Within r2SCAN, an O atom (bonded to 4 Zn; 3.98 Å from the defect) at interstitial H (charge -1; as a hydroxyl; nearest metals Zn at 2.4 Å, Zn at 2.5 Å, Zn at 2.5 Å, Zn at 2.8 Å and Zn at 3.1 Å) in amorphous Ga-Zn oxide (Ga:Zn = 1:5) (remark: not checked against measurements; a learned potential made the glass; it may ionize in a larger cell; metals trap two of the electrons, and in HSE06 such forms are almost never as stable as charge +1; without the cell's charged background, about 0.2 eV higher per unit of positive charge; with the core hole its sign may differ) is found to have an O 1s BE shift (initial state only) vs. mean O BE of the defect-free film of -0.15 eV and an initial-state contribution to the O 1s binding energy shift, referenced to the same atom with no defect present of -0.10 eV.
An O atom (bonded to 3 Ga; 3.37 Å from the defect) at an O vacancy (charge 0; the missing O was bonded to 3 Ga; nearest metals Ga at 1.4 Å, Ga at 1.7 Å, Ga at 2.3 Å, Ga at 3.3 Å and Ga at 3.4 Å) in Ga2O3 (amorphous) was studied in r2SCAN (remark: not checked against measurements; a learned potential made the glass; includes a lasting rearrangement of the glass; with the core hole its sign may differ), where its O 1s BE shift (initial state only) vs. mean O BE of the defect-free film equals 0.36 eV and its initial-state contribution to the O 1s binding energy shift, referenced to the same atom with no defect present equals 0.10 eV.
An O atom (bonded to 2 In and 1 Zn; 2.51 Å from the defect) at interstitial H (charge -1; as H on metal; nearest metals In at 1.8 Å, In at 1.9 Å, Zn at 2.7 Å, Zn at 3.4 Å and In at 3.4 Å) in amorphous oxide with a metal composition of In:Ga:Zn = 5:1:3 was studied in r2SCAN (remark: not checked against measurements; a learned potential made the glass; usually not the lowest form at this charge; includes a lasting rearrangement of the glass; without the cell's charged background, about 0.2 eV higher per unit of positive charge; with the core hole its sign may differ), where its O 1s BE shift (initial state only) vs. mean O BE of the defect-free film equals -0.40 eV and its initial-state contribution to the O 1s binding energy shift, referenced to the same atom with no defect present equals -0.28 eV.
An O atom (neighbours In at 2.15 Å (which has 5 O), In at 2.16 Å (6 O), In at 2.25 Å (4 O), In at 2.34 Å (5 O); 2.33 Å from the defect) at an O vacancy (charge 0; the missing O was bonded to 4 In; nearest metals In at 1.7 Å, In at 2.2 Å, In at 2.3 Å, In at 2.6 Å and In at 3.8 Å) in In2O3 (amorphous) was studied in r2SCAN (remark: not checked against measurements; a learned potential made the glass; it may ionize in a larger cell; includes a lasting rearrangement of the glass; with the core hole its sign may differ), where its O 1s BE shift (initial state only) vs. mean O BE of the defect-free film equals 0.57 eV and its initial-state contribution to the O 1s binding energy shift, referenced to the same atom with no defect present equals 0.40 eV.